PET-OMat-S (machine-learned potential) run on Mo₃N₄Nb in P6̄m2, +2% biaxial strain in the (10-10) plane, other dimensions held finished: strain energy Es = 20.79 meV per atom, mean in-plane stress σ∥ (positive = tensile) = 15.29 GPa
PET-OMat-S (machine-learned potential) run on AuNi₅Zn₆ in Pmmm, +0.5% uniaxial strain along [100] finished: strain energy Es = 0.062 meV per atom, σ (uniaxial, tension positive) = 0.316 GPa
r2SCAN run on AgCu₂Ge in Pm, -3% uniaxial strain along [010] (remark: doubtful) finished: strain energy Es = 2.918 meV per atom
MACE-MPA-0 (machine-learned potential) run on Cr₂SeTe in Amm2, -2.25% biaxial strain in the (100) plane, other dimensions held finished: strain energy Es = 8.407 meV per atom, mean in-plane stress σ∥ (positive = tensile) = -2.612 GPa
AM05 run on CdS₂Zn in P3m1, +2.4% biaxial strain in the (0001) plane finished: strain energy Es = 7.755 meV per atom, mean in-plane stress σ∥ (positive = tensile) = 2.541 GPa
rigid-ion Morse (force field) run on O₇Sc₂SiTi in Cm, +1% uniaxial strain along [100], other dimensions held finished: strain energy Es = 0.741 meV per atom, σ (uniaxial, tension positive) = 1.853 GPa
PET-OMat-S+D3(BJ) (machine-learned potential) run on RbNiCl3 in P63/mmc, +1% uniaxial strain along [0001] finished: strain energy Es = 0.408 meV per atom, σ (uniaxial, tension positive) = 0.541 GPa
PET-MAD-S 1.6 (machine-learned potential) run on K2Zn3P2Br2 in Ima2, +1.5% shear strain between [001] and [100] (remark: doubtful) finished: strain energy Es = -1.625 meV per atom, shear stress = -0.210 GPa
r2SCAN run on Ba₂O₆PbSn in P4/mmm, +1% biaxial strain in the (001) plane, other dimensions held finished: strain energy Es = 2.593 meV per atom, mean in-plane stress σ∥ (positive = tensile) = 3.147 GPa
PET-OMAD-S (machine-learned potential) run on La2Pd2ZnSn in Pc, +1.2% biaxial strain in the (100) plane (remark: doubtful: it relaxed to a cell whose proportions differ from the given one's by over 8%) finished: strain energy Es = 1.606 meV per atom, mean in-plane stress σ∥ (positive = tensile) = 0.906 GPa
EAM (force field) run on CoNiPt in Imm2, +0.75% uniaxial strain along [100] finished: strain energy Es = 0.329 meV per atom, σ (uniaxial, tension positive) = 1.140 GPa
PBE run on BaO₆SrTi₂ in P4/mmm, +3% biaxial strain in the (001) plane finished: strain energy Es = 20.58 meV per atom, mean in-plane stress σ∥ (positive = tensile) = 8.407 GPa
r2SCAN run on SiGe in P-6m2, +1.6% biaxial strain in the (0001) plane, other dimensions held finished: strain energy Es = 7.343 meV per atom, mean in-plane stress σ∥ (positive = tensile) = 3.323 GPa
WC run on Ba₂O₆TiZr in Pmm2, +3% biaxial strain in the (001) plane finished: strain energy Es = 24.68 meV per atom, mean in-plane stress σ∥ (positive = tensile) = 8.935 GPa
PET-OMAD-S (machine-learned potential) run on CN₃Ti₄ in R3̄m, +1.5% biaxial strain in the (0001) plane, other dimensions held finished: strain energy Es = 8.144 meV per atom, mean in-plane stress σ∥ (positive = tensile) = 8.783 GPa
PBEsol run on Ti2Ta2NbCo5 in P4/mmm, +3% biaxial strain in the (110) plane (remark: doubtful) finished: strain energy Es = 10.62 meV per atom